Calculated properties

Q: What does r2SCAN give for an isolated Te impurity in monoclinic Ti₂V₂C₃ (space group C2/m, No. 12)?
A: The heat of solution of Te on C's site is 5.93 eV, the heat of solution of Te on C's site at saturation is 6.94 eV and the change of volume by one atom of Te on C's site is 16.7 Å³.

Q: What does r2SCAN give for NaIrBi (space group P4/nmm) (elements: metals)?
A: The energy of the cheapest swap of two unlike atoms is 1.70 eV.

Task: estimate the HSE06 result for tetragonal BeCdSi₂P₄ (space group I4̄2m, No. 121).
Answer: calculated least direct gap 1.46 eV and density 3.35 g/cm³

Q: What does r2SCAN give for wolframite-type MgWO4 (space group P2/c)?
A: The depth of the self-trapped hole's level is 1.91 eV, the hole self-trapping energy is 0.71 eV and the depth of the level of a hole self-trapped on O is 1.91 eV.

Q: What does r2SCAN give for the (001) surface of monoclinic CsCd₃Sn₂ (space group C2/m, No. 12) (remark: on (001), O next to Cs, H to Cs and Sn)?
A: The barrier to splitting adsorbed H2O in r2SCAN is 0.99 eV, the barrier to splitting gaseous H2O in r2SCAN is 0.41 eV and the transition-state energy for splitting H2O in r2SCAN is 0.407 eV.

Task: estimate the r2SCAN result for triclinic In₁₆ON₁₆ (space group P1, No. 1) (spin polarisation off).
Answer: formation energy -0.07 eV/atom

Q: What does r2SCAN+rVV10 give for tetragonal NbSe₄ (space group P4/mcc, No. 124)?
A: The formation energy is -0.62 eV/atom.

Q: What does r2SCAN+rVV10 give for the (112̄0) surface of rhombohedral MgHgTe₂ (space group R3m, No. 160)?
A: The surface energy is 0.36 J/m2.

Q: What does HSE06 give for Ba4ZrTi3O12 (space group I4mm)?
A: The density is 6.12 g/cm³ and the energy above competing phases is 7 meV/atom.

Task: estimate the r2SCAN result for the (111) surface of tetragonal Y₂MgNi₂ (space group P4/mbm, No. 127) (spin polarisation off).
Answer: surface energy 1.31 J/m2

In the lab, Th2Cu (I4/mcm) shows a band gap of 0 eV (a metal, no gap).
Q: What does r2SCAN give for tetragonal Th₂Cu (space group I4/mcm, No. 140)?
A: The calculated band gap is 0.00 eV.

Experiment gives CaWO4 (I41/a) a formation enthalpy of -1645.2 kJ/mol (single crystal, 298 K).
Task: estimate the r2SCAN+rVV10 result for scheelite-type CaWO₄.
Answer: formation energy -2.92 eV/atom

Q: What does r2SCAN give for monoclinic TlC₄N₄H₂ (space group C2/c, No. 15)?
A: The net magnetic moment is 0.00 μB/atom.

Task: estimate the r2SCAN result for the (100) surface of tetragonal Li₂CaHfF₈ (space group I4̄, No. 82).
Answer: surface energy 0.64 J/m2

Task: estimate the r2SCAN result for the (110) surface of tetragonal Hf₅Ru₃ (space group P4/mmm, No. 123).
Answer: work function 4.19 eV

Task: estimate the r2SCAN result for orthorhombic Cs₂CuNbS₄ (space group Fddd, No. 70).
Answer: formation energy -1.31 eV/atom